DFT results

r2SCAN+rVV10 predicts that HBr-covered hexagonal La2O3(0001) (5.8 HBr per nm², starting from the bare surface) (cell area 1.20 nm²) (remark: a rebuilt layer, which a real surface needn't reach; from a provisional projection) has an ICOHP(H-O), mean for added H bonded to 1 O of -9.37 eV and a mean H-O bond order (ICOBI) for added H bonded to 1 O of 0.74.
DFT (r2SCAN) gives the magnesium-vacancy pair (Mg_B–V_N) in c-BN (q = 0) (remark: the vacancy's electrons may be shared out unevenly) a mean QTAIM charge q(B) of 3 atoms 2.0 Å from the centre of the defect of 1.74 e, a mean QTAIM charge q(N) of 3 atoms 2.3 Å from the centre of the defect of -2.23 e, a mean QTAIM charge q(N) of 6 atoms 2.6 Å from the centre of the defect of -2.20 e, a mean QTAIM charge q(N) of 2 atoms 3.0 Å from the centre of the defect of -2.22 e, a Bader partial charge q on one nitrogen atom lying 3.1 Å from the defect center of -2.22 e and a mean QTAIM charge q(B) of 3 atoms 3.4 Å from the centre of the defect of 2.21 e.
rev-vdW-DF2 predicts that HCOOH adsorbed on Ru(0001) precovered with 3.1 Me-amd per nm² (1.59 nm² cell, Me-amd: N,N'-dimethylacetamidinate) (remark: this method missed its lab check on clean surfaces) has an E_ads (negative if bound) of -0.46 eV.
DFT (r2SCAN) gives a Ga atom (bonded to 4 O; 2.96 Å from the defect) at an O vacancy holding one H (charge -1; as H on metal; the missing O was bonded to 1 In and 2 Zn; nearest metals Zn at 1.8 Å, In at 1.9 Å, Zn at 1.9 Å, In at 3.1 Å and Ga at 3.5 Å) in In-Ga-Zn oxide (amorphous, 3:1:2 metal atomic ratio) (remark: not checked against measurements; a learned potential made the glass; it may ionize in a larger cell; metals trap two of the electrons, and in HSE06 such forms are almost never as stable as charge +1; without the cell's charged background, about 0.2 eV higher per unit of positive charge; with the core hole its sign may differ) an initial-state Ga 1s binding energy relative to the average for gallium in the defect-free film of 0.26 eV and an initial-state contribution to the Ga 1s binding energy shift, referenced to the same atom with no defect present of -0.15 eV.
HSE06 ΔSCF on r2SCAN geometries gives Ca on Zr's site next to Ge on Zr's site in monoclinic ZrO2 (P21/c) (charge -2, atom: Ca with 7 O at 2.22 to 2.48 Å, part of the defect) (remark: such values missed their lab check, which had only other elements) a Ca 2p core-level binding energy shift relative to substitutional Ca on the Zr site in charge state -2 of 0.35 eV.
rev-vdW-DF2 gives SiH3Cl* dissociation to SiH3* + Cl* over I-precovered (5.9 nm⁻²), Si-terminated C54-TiSi2(111) (A = 1.36 nm²) (remark: not checked against measurements; the surface itself rearranges; the layer has a lower arrangement that the search missed) a reaction energy with each species adsorbed separately of -0.36 eV.
DFT (r2SCAN) gives chlorine incorporated in place of oxygen in an amorphous In-Ga-O network (In-to-Ga ratio of 2 to 1) (4-fold O site, pre-defect distances 1.87/1.89 Å to Ga and 2.41/2.47 Å to In) (remark: a learned potential made the glass; not checked against measurements; one site in one model; includes a lasting rearrangement of the glass) a Fermi level, counted upwards from the conduction band minimum, at which the ion takes two electrons and parts into a neutral O vacancy and a distant ion (charge +1) of 0.89 eV.
r2SCAN ΔSCF on r2SCAN+rVV10 geometries gives a Se atom (bonded to 3 Co of the surface) of reacted H2Se (split into Se (on Co) and 2 × H (on Co)) on Co(0001) (clean surface) (coverage = 1.19/nm2) (remark: its lab check passed, but had no case like this; its calibration, in a metal, may not carry over; other products may be lower) an E_B(Se 3d5/2) (E_F = 0, calibrated to one experimental line) of 53.42 eV.
PBEsol on HSE06 geometries predicts that the gallium-nitrogen pair (Ga_Al–N_O) in sapphire (Al2O3) (charge +2, spin 1/2, about C1 symmetry, nucleus: Al with 5 O at 1.84 to 1.98 Å and 1 N at 1.96 Å, 1.96 Å from the atom with the most spin) (remark: the isotropic part lacks core polarization) has a ²⁷Al isotropic hyperfine coupling constant of -17.2 MHz and a b(²⁷Al) = (A_∥ − A_iso)/2 of 0.51 MHz.
LAK on r2SCAN geometries predicts that a Ga atom (bonded to 4 O at 1.84 to 1.87 Å) in amorphous In-Ga-Zn oxide (In:Ga:Zn = 1:1:4) (defect-free, quenched sample 5) (remark: such values missed their lab check; a learned potential made the glass; the sign means little, as η is near 1) has a gallium-71 quadrupolar coupling C_Q of 4.6 MHz.
DD-RSH-CAM gives aluminum-site antimony (Sb_Al) in Ga7AlAs8 (F-43m) (chemically ordered alloy) an E_ZPL (hole capture, initial charge +1) of 0.89 eV, a Franck-Condon shift d_FC for capture of a hole by a center of charge +1 of 0.21 eV, an average phonon energy for hole capture in charge state +1 of 23 meV, a Huang–Rhys factor (lower bound) for hole capture in the +1 charge state of 9.0, a classical activation barrier to radiationless hole capture at a centre of charge +1 of 0.54 eV and a luminescence band maximum for radiative capture of a hole by the defect with charge +1 of 0.68 eV.
r2SCAN+rVV10 predicts that a surface Zn atom (bonded to 3 O, and to N of the adsorbate; 0.3 Å above the adsorbate-free surface's top heavy atom) beside the adsorbed product of the step SiH3* → SiH2* + H* (earlier: SiH3(NiPr2) dissociates at its bond to NiPr2) on bare wurtzite ZnO(10-10) surface (coverage = 0.75/nm2) (remark: the product may have lower forms) has a smallest bonded Zn–O distance of 1.98 Å, a longest Zn–O bond of 2.17 Å and a zinc–nitrogen bond distance to the adsorbate of 2.11 Å.
DFT (r2SCAN) gives Re at the coincidence interface of Cu(111) with Ta-terminated WC-type TaN(0001) (substituting on the most open Cu site, one solute atom per 0.66 nm², matched at 4:3 surface cells, rotated by 30°, TaN strained by -0.6% and -0.6%) (remark: not checked against measurements; an idealized interface, with no sites tried inside the TaN) an E_seg vs. substitutional solute in bulk Cu (E_seg < 0: segregation favored) of -1.37 eV.
PBEsol on r2SCAN geometries gives Cu on Ta's site in amorphous Ta50Si20N30 (mean over sites) (remark: not checked against measurements; a learned potential made the glass; some hops end in hardly any well; only 1 site gave a value; sites were chosen for an easy hop of the host's atom) a vacancy-hop activation energy relative to Ta self-diffusion (migration barrier difference minus binding energy) of -0.91 eV.
r2SCAN+rVV10 gives a single ruthenium adatom at the B-type step edge, with its triangular microfacet, on hafnium (0001) (remark: this method missed its lab check on metal adatoms; the adatom is metastable, as it's lower once it enters or rearranges the surface; the slab's magnetism may be an artefact) a step-foot adsorption energy, E_ads = E(slab+atom) − E(slab) − E(atom) of -7.477 eV.
DFT (r2SCAN) gives P42/nmc tetragonal Hf0.5Zr0.5O2 containing 6.25% magnesium and 12.5% tantalum on the metal sites (stress-free, Hf13Zr13Ta4Mg2O64 SQS supercell, one configuration) (remark: the same calculation in r2SCAN+rVV10 missed its lab check; the tetragonal cell is distorted, and is tetragonal only on average) an energy relative to the polar orthorhombic Pca2_1 phase of 39.8 meV per formula unit.
DFT (r2SCAN) predicts that the sulfur-fluorine pair (S_O–F_i) in α-quartz SiO2 (charge +1, C1 symmetry, atom: the defect's F, with 1 S, 7 O and 4 Si as neighbours) has a largest wavenumber from the one-atom partial Hessian (rest of the lattice frozen) of 654 cm-1, a middle principal Einstein frequency of the atom with the rest of the lattice held fixed of 310 cm-1 and an Einstein wavenumber along the softest principal axis (all other atoms fixed) of 256 cm-1.
PBEsol on r2SCAN geometries predicts that vacancy-mediated migration of ruthenium in ScAl (Pm-3m) (initial configuration Ru on Sc site plus V(Sc), ground-state pair has Ru shifted to the Al site) (remark: not checked against measurements; may not be converged with the cell's size; the host rearranges differently round the pair and the lone vacancy) has a vacancy–solute binding energy, positive for attraction of 0.23 eV.
r2SCAN on HSE06 geometries gives Au on Si's site in 4H-SiC (P63mc) (4H polytype, charge +1, spin 1, on the hexagonal site of Si, about Cs symmetry, nucleus: C with 3 Si at 1.86 Å and 1 Au at 2.12 Å, 3.47 Å from the atom with the most spin) (remark: the ground state is unsure; in a test radical the isotropic part was over 25% off the all-electron value) an isotropic ¹³C hyperfine coupling constant of 29.9 MHz and a b(¹³C) (where A∥ = a + 2b) of 17.2 MHz.
DFT (r2SCAN) predicts that an O atom (bonded to 2 In and 2 Ga; 2.77 Å from the defect) at an O vacancy (charge +2; the missing O was bonded to 1 In and 2 Ga; nearest metals Ga at 2.4 Å, In at 2.5 Å, Ga at 3.4 Å, In at 3.4 Å and Ga at 3.4 Å) in In-Ga-Zn oxide (amorphous, 2:3:1 metal atomic ratio) (remark: not checked against measurements; a learned potential made the glass; includes a lasting rearrangement of the glass; without the cell's charged background, about 0.2 eV higher per unit of positive charge; with the core hole its sign may differ) has an initial-state O 1s binding energy relative to the average for oxygen in the defect-free film of 0.16 eV and an initial-state contribution to the O 1s binding energy shift, referenced to the same atom with no defect present of 0.20 eV.
hybrid DFT (HSE06) gives a vacancy of O next to a vacancy of O in ZrSiO4 (I41/amd) (charge +1, spin 1/2, about C2v symmetry, nucleus: O with 1 Si at 1.63 Å and 2 Zr at 2.05 to 2.29 Å, 5.52 Å from the atom with the most spin, mean of 2 alike) a ¹⁷O A_iso of -5.98 MHz, an axial component of the ¹⁷O hyperfine tensor, (A∥ − A_iso)/2 of -0.48 MHz, an oxygen-17 quadrupole coupling constant (QCC) of -3.04 MHz, an EFG asymmetry parameter η of 0.69, a net spin within the atom's Voronoi cell of 0.003 electrons and a site-projected net spin of s character (PAW sphere) of 0.001 electrons.
LAK on r2SCAN geometries predicts that a Ga atom (bonded to 4 O at 1.88 to 1.90 Å) in amorphous oxide of In and Ga in the atomic ratio 1:5 (melt-quench model no. 5, without defects) (remark: such values missed their lab check; a learned potential made the glass) has a gallium-71 quadrupolar coupling C_Q of -17.1 MHz.
RPBE on r2SCAN geometries gives substitutional Si on the Ru site in amorphous Ru50Ti50 (avg. over sites) (remark: the same calculation in r2SCAN missed its lab check; a learned potential made the glass; sites were chosen for an easy hop of the host's atom) a vacancy-hop activation energy relative to Ru self-diffusion (migration barrier difference minus binding energy) of -0.03 eV.
hybrid DFT (HSE06) gives an O vacancy near the interface of SiO2 on Si3N4 (model 2) (3.2 Å deep in the a-SiO2 layer measured from interface 1, bonded to 2 Si) (remark: one site in one model) a net spin magnetic moment in charge state -1 of 1 Bohr magnetons, a R_min(Si-Si) across the vacancy (charge -1) of 2.64 Å and a maximum Hirshfeld spin moment on a single atom (Si), charge state -1 of 0.43 Bohr magnetons.
PBEsol on rescaled r2SCAN geometries predicts that a free-standing 0.57 nm diameter [111] nanowire of OsAl (Pm-3m) (10 atoms per repeat, as Al5Os5, 300 K, current along the wire) (remark: not checked against measurements; partly reconstructed from the ideal cut; functionals differ widely on its moments) has a conductance in the ballistic limit (Fermi energy shifted by -0.2 eV) of 2.68 G₀, a conductance in the ballistic limit (Fermi energy shifted by -0.1 eV) of 2.27 G₀, a conductance in the ballistic limit (Fermi energy shifted by +0.1 eV) of 2.35 G₀ and a conductance in the ballistic limit (Fermi energy shifted by +0.2 eV) of 1.86 G₀.
r2SCAN with semicore states predicts that an O atom (bonded to 2 In and 1 Ga at 1.79 to 2.12 Å) in amorphous oxide of In and Ga in the atomic ratio 1:1 (melt-quench model no. 5, without defects) (remark: such values missed their lab check; a learned potential made the glass) has a ¹⁷O quadrupole coupling C_Q (eQV_zz/h) of 5.60 MHz.
r2SCAN+rVV10 predicts that the band of the C-C stretch of CH3 bonded to C (mixed with the rock of CH3 bonded to C; the 2nd highest in wavenumber of 3 such; one mode per cell) at the reacting site before the step O-H* + O-SiH2(NHtBu)* → (O)2SiH2* + tBuNH2 (earlier: SiH2(NHtBu)2 binds at O-H and loses NHtBu as tBuNH2) on a-InGaZnO4 with 6.9 surface OH sites per nm² (simulation cell of 1.2 nm²) (remark: such values missed their lab check in r2SCAN+rVV10; one small patch, and a learned potential made the glass) has an ω_harm of 919 cm-1 and a harmonic vibrational frequency upon H-to-D isotopic substitution of 734 cm-1.
LAK on r2SCAN geometries gives a Zn atom (bonded to 4 O; 3.96 Å from the defect) at an O vacancy with one H 2.5 Å away (charge -1; as H on metal; the missing O was bonded to 2 In, 1 Ga and 1 Zn; the metals nearest to the vacant site are In at 1.8 Å, In at 1.9 Å, In at 2.7 Å, In at 3.3 Å and Ga at 3.6 Å) in amorphous In-Ga-Zn oxide (In:Ga:Zn = 5:1:3) (remark: such values missed their lab check; a learned potential made the glass; it may ionize in a larger cell; metals trap two of the electrons, and in HSE06 such forms are almost never as stable as charge +1) a ⁶⁷Zn NMR quadrupolar coupling parameter C_Q of 13.4 MHz.
hybrid DFT (HSE06) predicts that the iron interstitial (Fe_i) in zinc-blende ZnSe (+1 charge state with 3 unpaired e⁻) has an interatomic distance r between Fe and its 4th–6th closest Se atoms of 2.87 Å and a Fe–Se stretching force constant for the 4th to 6th nearest Se atoms of 0.8 eV/Å².
PBEsol on HSE06 geometries predicts that the aluminum-gallium pair (Al_Zr–Ga_Hf) in HfZrO4 (Pc) (polar orthorhombic phase, Hf and Zr in alternate (001) planes, charge -1, spin 1/2, about C1 symmetry, nucleus: Zr with 7 O at 2.01 to 2.42 Å, 2.42 Å from the atom with the most spin) (remark: this charge is never the stable one; the isotropic part lacks core polarization) has a ⁹¹Zr anisotropic hyperfine coupling constant b (A∥ = a + 2b) of 0.19 MHz.
B2GP-PLYP-D3(BJ)//ωB97X-D3(BJ) gives gaseous Co(iPr-amd)2 (name: bis(N,N'-diisopropylacetamidinato)cobalt) (remark: not checked against measurements) an ionization energy (adiabatic) of 6.50 eV.
DFT (r2SCAN) predicts that Mn at the coincidence interface of Ir(111) with N-terminated WC-type TaN(0001) (most stable interstitial site, one solute atom per 1.02 nm², matched at 16:13 surface cells, rotated by 13.9°, TaN strained by 2.7% and 2.7%) (remark: not checked against measurements; an idealized interface, with no sites tried inside the TaN) has an E_seg vs. substitutional solute in bulk Ir (E_seg < 0: segregation favored) of -0.88 eV.